DFT results

Crystal	Symmetry	Case	Method	Volume [Å³/atom]
rhombohedral gallium aluminum oxide GaAlO3	#148	external pressure of 12 GPa	DFT-LDA	8.5
monoclinic tin silicide SnSi3	#6	-	DFT-LDA	22.5